Calculated properties

[r²SCAN] EuRhSi (P4/nmm): computed band gap = 0.00 eV
[AM05] trigonal Co₂Al₃ (P3̄m1, No. 164): computed band gap = 0.00 eV
[r²SCAN] inverse perovskite Ti₃InN, (001) in-plane biaxial strain of +2%, no out-of-plane cell relaxation: computed band gap = 0.00 eV
[HSE] orthorhombic TiSiC₂ (Pmn2₁, No. 31): computed band gap = 1.76 eV
[HSE] orthorhombic KNa₂P (Pmmn, No. 59), (001) in-plane biaxial strain of +1.5%: computed band gap = 0.87 eV
[vdW-DF3-opt1] tetragonal ordered Mg₀.₂Hg₀.₈S₀.₆Te₀.₄ (I4̄m2, No. 119): computed band gap = 0.00 eV
[r²SCAN+D3(BJ)-ATM] Sc3CuO6 (P-1): computed band gap = 1.10 eV
[HSE] cubic KLiSeO₄ (F4̄3m, No. 216): computed band gap = 5.83 eV
[PBEsol+D3] orthorhombic La₂AuSi (Pmmm, No. 47): computed band gap = 0.00 eV
[MN15-L] Sc5YN6 (P-3m1): computed band gap = 0.41 eV
[HISS] triclinic HgGaAlS₃Se (P1, No. 1), (010) in-plane biaxial strain of -3%, no out-of-plane cell relaxation: computed band gap = 3.09 eV
[r²SCAN+SOC] tetragonal ordered Ti₀.₅Zr₀.₅TaGe (I4mm, No. 107): computed band gap = 0.00 eV
[HISS] 1T-titanium disulfide (P3̄m1, No. 164), strained +1.2% in shear between [11̄00] and [112̄0]: computed band gap = 0.89 eV; vs experimental value: unstrained TiS2 (C6 (CdI2 type), P-3m1): optical gap = 0.7 eV (298 K, near-stoichiometric, slightly Ti-rich)
[OFR2] monoclinic Ti₂Mo₂C₃ (C2/m, No. 12), at the lattice parameters of Ti₂Cr₂C₃: computed band gap = 0.00 eV
[r²SCAN] YRuZnSi2 (I-4m2): computed band gap = 0.00 eV
[HSEsol] orthorhombic MnAlPb (Pnma, No. 62): computed band gap = 0.00 eV
[TM] cubic CaHfF₆: computed band gap = 7.29 eV
[GGA-PBEsol] rhombohedral MgCdPd₃Si (R3m, No. 160), under uniaxial strain of -1.6% in the [11̄00] direction: computed band gap = 0.00 eV
[HISS] MgPt5 (Cmmm), +0.75% uniaxial strain along [100]: computed band gap = 0.00 eV
[GGA-PBEsol] rhombohedral Y₂CuTe (R3m, No. 160): computed band gap = 0.00 eV
[DFT-LDA] monoclinic SrCaMgS₃ (C2/c, No. 15), at the lattice parameters of SrCaMgSe₃: computed band gap = 2.52 eV
[DSH] Rb2YSbTe4 (P2/m): computed band gap = 1.94 eV
[DFT-LDA] orthorhombic ordered Ga₀.₂In₀.₈P₀.₄As₀.₆ (Imm2, No. 44), (001) in-plane biaxial strain of +3%: computed band gap = 0.00 eV
[HSE] cubic ZrZn₃ (Pm3̄m, No. 221): computed band gap = 0.00 eV
[HSE12s] PtMnS4 (P2/m) (remark: not the ground state): computed band gap = 0.00 eV
[r²SCAN] In2GaAl2P5 (I-4m2), +2.25% shear strain between [110] and [001]: computed band gap = 1.78 eV
[optPBE-vdW] Mo3WIr2Ni2 (Fmm2): computed band gap = 0.00 eV
[HSE] HfNb2CN2 (Immm), on the lattice of HfZr2CN2: computed band gap = 0.00 eV
[BLYP] orthorhombic Mg₆AlSn (Amm2, No. 38): computed band gap = 0.00 eV
[HSE] rhombohedral SrVF₆ (R3̄m, No. 166) (remark: doubtful: the cells may differ in a second way, such as a distortion that only some of them made, so their differences needn't come from the stated change): computed band gap = 3.26 eV
[optB88-vdW] monoclinic Pb₂SnZnSe₄ (Pm, No. 6): computed band gap = 0.96 eV
[HISS+SOC] Ta (Im-3m), -1.2% uniaxial strain along [111]: computed band gap = 0.00 eV; vs experimental value: unstrained Ta (Im-3m): band gap = 0 eV (a metal, no gap)